According to G0W0@HSE06, Ni<sub>3</sub>BBrO<sub>8</sub> (R-3m, rhombohedral) (start: HSE06) has a G₀W₀(HSE06) fundamental gap of 3.50 eV, a smallest same-spin direct gap from G0W0 on top of HSE06 of 3.54 eV, an exchange splitting of the conduction band minimum from G0W0 on top of HSE06 of 0.00 eV and an exchange splitting of the valence band maximum from G0W0 on top of HSE06 of 0.00 eV. At the G0W0@HSE06 level, Ni<sub>6</sub>MnFe<sub>2</sub>Si<sub>3</sub>O<sub>16</sub> (R3m, rhombohedral) (start: HSE06) shows a G₀W₀(HSE06) fundamental gap of 3.32 eV, a smallest same-spin direct gap from G0W0 on top of HSE06 of 4.18 eV, an exchange splitting of the conduction band minimum from G0W0 on top of HSE06 of 0.81 eV and an exchange splitting of the valence band maximum from G0W0 on top of HSE06 of 0.90 eV. At the G0W0@HSE06 level, KMoO<sub>2</sub> (potassium molybdenum oxide) (R-3m, rhombohedral) (start: HSE06) shows a G₀W₀(HSE06) fundamental gap of 3.66 eV, a smallest same-spin direct gap from G0W0 on top of HSE06 of 3.70 eV, an exchange splitting of the conduction band minimum from G0W0 on top of HSE06 of 0.00 eV and an exchange splitting of the valence band maximum from G0W0 on top of HSE06 of 0.00 eV. At the G0W0@HSE06 level, FeVO<sub>3</sub> (iron vanadium oxide) (P2<sub>1</sub>/c, monoclinic) (start: HSE06) shows a G₀W₀(HSE06) fundamental gap of 1.67 eV, a smallest same-spin direct gap from G0W0 on top of HSE06 of 1.69 eV, an exchange splitting of the conduction band minimum from G0W0 on top of HSE06 of 1.78 eV and an exchange splitting of the valence band maximum from G0W0 on top of HSE06 of 1.75 eV. At the G0W0@HSE06 level, Cu<sub>2</sub>MnSnO<sub>4</sub> (copper manganese tin oxide) (C2/m, monoclinic) (start: HSE06) shows a G₀W₀(HSE06) fundamental gap of 2.40 eV, a smallest same-spin direct gap from G0W0 on top of HSE06 of 2.62 eV, an exchange splitting of the conduction band minimum from G0W0 on top of HSE06 of 0.00 eV and an exchange splitting of the valence band maximum from G0W0 on top of HSE06 of 0.00 eV. According to G0W0@HSE06, Cu<sub>3</sub>MnInSnO<sub>6</sub> (C2, monoclinic) (start: HSE06) has a G₀W₀(HSE06) fundamental gap of 2.43 eV, a smallest same-spin direct gap from G0W0 on top of HSE06 of 2.43 eV, an exchange splitting of the conduction band minimum from G0W0 on top of HSE06 of 0.00 eV and an exchange splitting of the valence band maximum from G0W0 on top of HSE06 of 0.00 eV. At the G0W0@HSE06 level, La<sub>2</sub>FeVO<sub>6</sub> (lanthanum iron vanadium oxide) (C2/m, monoclinic) (start: HSE06) shows a G₀W₀(HSE06) fundamental gap of 0.84 eV, a smallest same-spin direct gap from G0W0 on top of HSE06 of 1.08 eV, an exchange splitting of the conduction band minimum from G0W0 on top of HSE06 of 0.71 eV and an exchange splitting of the valence band maximum from G0W0 on top of HSE06 of 1.69 eV. According to G0W0@HSE06, Cu2NiN2F4 (P2/m) (start: HSE06) has a G₀W₀(HSE06) fundamental gap of 4.45 eV, a smallest same-spin direct gap from G0W0 on top of HSE06 of 4.45 eV, an exchange splitting of the conduction band minimum from G0W0 on top of HSE06 of 0.05 eV and an exchange splitting of the valence band maximum from G0W0 on top of HSE06 of 0.00 eV. According to G0W0@HSE06, Fe<sub>3</sub>In<sub>2</sub>O<sub>6</sub> (iron indium oxide) (P-1, triclinic) (start: HSE06) has a G₀W₀(HSE06) fundamental gap of 1.72 eV, a smallest same-spin direct gap from G0W0 on top of HSE06 of 1.77 eV, an exchange splitting of the conduction band minimum from G0W0 on top of HSE06 of 0.00 eV and an exchange splitting of the valence band maximum from G0W0 on top of HSE06 of 0.00 eV. At the G0W0@HSE06 level, K<sub>2</sub>NiN<sub>2</sub>H<sub>2</sub> (C2/m, monoclinic) (start: HSE06) shows a G₀W₀(HSE06) fundamental gap of 3.95 eV, a smallest same-spin direct gap from G0W0 on top of HSE06 of 3.96 eV, an exchange splitting of the conduction band minimum from G0W0 on top of HSE06 of 0.00 eV and an exchange splitting of the valence band maximum from G0W0 on top of HSE06 of 0.00 eV. At the G0W0@HSE06 level, Fe2AlVO6 (R3) (start: HSE06) shows a G₀W₀(HSE06) fundamental gap of 2.20 eV, a smallest same-spin direct gap from G0W0 on top of HSE06 of 2.23 eV, an exchange splitting of the conduction band minimum from G0W0 on top of HSE06 of 1.96 eV and an exchange splitting of the valence band maximum from G0W0 on top of HSE06 of 1.86 eV. At the G0W0@HSE06 level, CuCdO<sub>2</sub> (copper cadmium oxide) (Cmme, orthorhombic) (start: HSE06) shows a G₀W₀(HSE06) fundamental gap of 2.32 eV, a smallest same-spin direct gap from G0W0 on top of HSE06 of 2.32 eV, an exchange splitting of the conduction band minimum from G0W0 on top of HSE06 of 0.00 eV and an exchange splitting of the valence band maximum from G0W0 on top of HSE06 of 0.00 eV.